Calculated properties

binary-encounter-Bethe (BEB) theory on G0W0 levels//ωB97X-D3(BJ) predicts that gaseous SiMe2Br (name: bromodimethylsilicon) (remark: not checked against measurements) has a total electron impact ionisation cross-section at 10 eV of 0.291 Å², a total electron impact ionisation cross-section at 12 eV of 0.962 Å², a total electron impact ionisation cross-section at 15 eV of 2.80 Å², a total electron impact ionisation cross-section at 20 eV of 6.40 Å², a total electron impact ionisation cross-section at 30 eV of 11.0 Å² and a total electron impact ionisation cross-section at 50 eV of 14.1 Å².
binary-encounter-Bethe (BEB) theory on G0W0 levels//ωB97X-D3(BJ) predicts that gaseous Se(OH)(OMe) (name: hydroxo(methoxo)selenium) (remark: not checked against measurements) has a total electron impact ionisation cross-section at 10 eV of 0.202 Å², a total electron impact ionisation cross-section at 12 eV of 0.664 Å², a total electron impact ionisation cross-section at 15 eV of 1.72 Å², a total electron impact ionisation cross-section at 20 eV of 3.93 Å², a total electron impact ionisation cross-section at 30 eV of 7.25 Å² and a total electron impact ionisation cross-section at 50 eV of 10.1 Å².
binary-encounter-Bethe (BEB) theory on G0W0 levels//ωB97X-D3(BJ) predicts that gaseous Hf(OMe)4(NMe3) (name: tetramethoxo(trimethylamine)hafnium) (remark: not checked against measurements) has a total electron impact ionisation cross-section at 10 eV of 0.134 Å², a total electron impact ionisation cross-section at 12 eV of 1.69 Å², a total electron impact ionisation cross-section at 15 eV of 4.76 Å², a total electron impact ionisation cross-section at 20 eV of 12.6 Å², a total electron impact ionisation cross-section at 30 eV of 24.1 Å² and a total electron impact ionisation cross-section at 50 eV of 34.0 Å².
binary-encounter-Bethe (BEB) theory on G0W0 levels//ωB97X-D3(BJ) predicts that gaseous As(iPr)Cl2 (name: dichloro(isopropyl)arsine) (remark: not checked against measurements) has a total electron impact ionisation cross-section at 10 eV of 0.0510 Å², a total electron impact ionisation cross-section at 12 eV of 0.556 Å², a total electron impact ionisation cross-section at 15 eV of 2.87 Å², a total electron impact ionisation cross-section at 20 eV of 7.56 Å², a total electron impact ionisation cross-section at 30 eV of 14.0 Å² and a total electron impact ionisation cross-section at 50 eV of 18.9 Å².